Simulation summary

Crystal	Space group	Method	Permittivity at 633 nm (ε1)	Permittivity at 633 nm (ε2)
ZnCu2Y2	P4/mbm	r2SCAN	-8.3	11
Fe3GeTe2	P63/mmc	r2SCAN+rVV10	3.4	18